First-principles data

an O vacancy near the interface of amorphous SiO2 on amorphous InGaZnO4 (model 2), 5.3 Å into the amorphous SiO2 from interface 2, total charge 0, reaction: Si-Si + H2 → Si-H + H-Si by HSE06 (remark: one path at one site in one model; may include a change elsewhere in the stack; not checked against measurements) → EIS − E(site⁰) − E(H₂, gas) -0.02 eV, relative energy of the transition state (zero: separated neutral site and H₂ gas molecule) 1.59 eV, final-state energy on the reaction path, measured from the unreacted neutral site and isolated H₂ -1.90 eV
oxygen vacancy near the a-Al₂O₃/a-InGaZn₄O₇ interface, 0.2 Å into the amorphous Al2O3 from interface 1, total charge 0, reaction: the O vacancy + H2 → 2 H on its cations by RPBE (remark: one path at one site in one model; not checked against measurements) → EIS − E(site⁰) − E(H₂, gas) 1.30 eV, relative energy of the transition state (zero: separated neutral site and H₂ gas molecule) 2.17 eV, final-state energy on the reaction path, measured from the unreacted neutral site and isolated H₂ 1.05 eV
oxygen vacancy near the interface between Al₂O₃ and Ga-terminated GaAs(001), 0.1 Å into the amorphous Al2O3 from interface 1, the upper cation-terminated (001) face of GaAs against Al2O3, total charge 0, reaction: the O vacancy + H2 → 2 H on its cations by RPBE (remark: one path at one site in one model; not checked against measurements) → EIS − E(site⁰) − E(H₂, gas) 0.97 eV, relative energy of the transition state (zero: separated neutral site and H₂ gas molecule) 1.40 eV, final-state energy on the reaction path, measured from the unreacted neutral site and isolated H₂ 0.17 eV
regular Al-O bond near the a-Al₂O₃/a-InGa₃Zn₂O₈ interface, 1.9 Å into the amorphous Al2O3 from interface 1, total charge 0, reaction: Al-O + H2 → Al-H + H-O by r2SCAN+rVV10 (remark: one path at one site in one model; the bonds that change differ from those named; not checked against measurements) → EIS − E(site⁰) − E(H₂, gas) 1.54 eV, relative energy of the transition state (zero: separated neutral site and H₂ gas molecule) 2.41 eV
oxygen vacancy near the a-HfO₂/a-Al₂O₃ interface, 0.9 Å into the amorphous HfO2 from interface 1, total charge 0, reaction: among the atoms of the O vacancy + H2, a step that breaks Hf-H, Hf-H and Al-H and forms Hf-H, Hf-H and Al-H by r2SCAN (remark: one path at one site in one model; not checked against measurements) → EIS − E(site⁰) − E(H₂, gas) -0.90 eV, final-state energy on the reaction path, measured from the unreacted neutral site and isolated H₂ -0.90 eV
O vacancy near the interface of monoclinic-phase HfO₂(001) on an amorphous SiO₂ layer, 6.0 Å into the amorphous SiO2 from interface 1, total charge 0, reaction: Si-Si + H2 → Si-H + H-Si by HSE06 (remark: one path at one site in one model; an end point may not be fully relaxed; the path dips below its start; the reactants have a lower arrangement; not checked against measurements) → EIS − E(site⁰) − E(H₂, gas) 0.16 eV
a regular Al-O bond near the interface of amorphous Al2O3 on amorphous InGaZnO4, 0.3 Å into the amorphous InGaZnO4 from interface 1, total charge 0, reaction: among the atoms of Al-O + H2, a step that breaks In-O, Zn-O, Zn-O and H-H and forms Zn-O, Zn-H, Zn-O and O-H by r2SCAN+rVV10 (remark: one path at one site in one model; not checked against measurements) → EIS − E(site⁰) − E(H₂, gas) 0.23 eV, final-state energy on the reaction path, measured from the unreacted neutral site and isolated H₂ 1.09 eV
an O vacancy near the interface of amorphous HfO2 on amorphous InGaZn4O7, 6.7 Å into the amorphous InGaZn4O7 from interface 1, total charge 0, reaction: the O vacancy + H2 → 2 H on its cations by HSE06 (remark: one path at one site in one model; not checked against measurements) → EIS − E(site⁰) − E(H₂, gas) 0.55 eV, relative energy of the transition state (zero: separated neutral site and H₂ gas molecule) 2.03 eV, final-state energy on the reaction path, measured from the unreacted neutral site and isolated H₂ 1.31 eV
oxygen vacancy near the a-Al₂O₃/a-In₃GaZn₂O₈ interface, 5.1 Å into the amorphous Al2O3 from interface 2, total charge 0, reaction: the O vacancy + H2 → 2 H on its cations by HISS (remark: one path at one site in one model; not checked against measurements) → EIS − E(site⁰) − E(H₂, gas) 0.74 eV, relative energy of the transition state (zero: separated neutral site and H₂ gas molecule) 1.75 eV, final-state energy on the reaction path, measured from the unreacted neutral site and isolated H₂ -0.10 eV